First-principles data

Task: estimate the MACE-MPA-0 (machine-learned potential) result for cubic WMo2Cr [F-43m] (biaxial ε_∥ = -1.5%, (001) plane).
Answer: min. optical phonon freq. at Γ (imag. as negative) 179.8 cm⁻¹